First-principles data

At the PBEsol level, a ScCr6Ge6(10-11) slab (#191) (7.6 Å thick film) (remark: doubtful: the cells may be in different spin or electronic states, so their differences needn't come from the stated change) shows a surface energy of 1.94 J/m2.
At the PET-MAD-S 1.6 (machine-learned potential) level, a ZrW4Mo5(110) slab (#123) (8.9 Å thick film) shows a surface energy of 2.99 J/m2.